Pt5AgSe (space group No. 123)
functional: HSE06
N(E) within ~0.2 eV of EF: 0.408 states/eV per atom

CV2 (space group No. 164), (11-20) plane strained biaxially by +1%
functional: LDA
N(E) within ~0.2 eV of EF: 0.558 states/eV per atom
⟨vF⟩: 2.058 10⁵ m/s
E(ε) − E(0): 3.284 meV per atom
average in-plane stress (tensile positive): 5.091 GPa

Cd3In (space group No. 221)
functional: PBEsol
N(E) within ~0.2 eV of EF: 0.336 states/eV per atom
⟨vF⟩: 14.40 10⁵ m/s

Ta2Nb2CN (space group No. 156)
functional: r²SCAN
N(E) within ~0.2 eV of EF: 0.385 states/eV per atom

Ta6V2Pd (space group No. 71), +1% axial strain in the [010] direction
functional: r²SCAN
N(E) within ~0.2 eV of EF: 0.852 states/eV per atom
E(ε) − E(0): 1.113 meV per atom
σ_uniaxial (tensile > 0): 2.011 GPa

Y2Fe2In (space group Cmmm), -0.8% biaxial strain in the (010) plane
functional: vdW-DF-cx
N(E) within ~0.2 eV of EF: 0.939 states/eV per atom

Si2C3 (space group R3m), at 4 GPa
functional: GFN1-xTB (tight binding)
remark: doubtful: it relaxed to a cell whose proportions differ from the given one's by over 8%
N(E) within ~0.2 eV of EF: 0.112 states/eV per atom

TaIr3Mg2 (space group P4/mmm), at 5 GPa
functional: LDA
N(E) within ~0.2 eV of EF: 0.390 states/eV per atom

gamma′-NbCo3, uniaxial strain ∥ [001]: +1.6%, transverse dimensions constant
functional: r²SCAN
N(E) within ~0.2 eV of EF: 0.789 states/eV per atom
⟨vF⟩: 2.873 10⁵ m/s
E(ε) − E(0): 3.335 meV per atom
σ_uniaxial (tensile > 0): 6.109 GPa

Pd2Co3In3 (space group No. 189)
functional: r²SCAN
N(E) within ~0.2 eV of EF: 0.474 states/eV per atom
spin polarization ratio near the Fermi energy: -31.67 %
largest local spin magnetic moment μ_spin: 1.736 Bohr magnetons

TiNi2Ga (space group No. 123), same cell size and shape as TiNi2Al
functional: BEEF-vdW
N(E) within ~0.2 eV of EF: 0.842 states/eV per atom
⟨vF⟩: 2.951 10⁵ m/s

Mn6PtPd (space group No. 225)
functional: PBEsol
remark: doubtful
N(E) within ~0.2 eV of EF: 1.308 states/eV per atom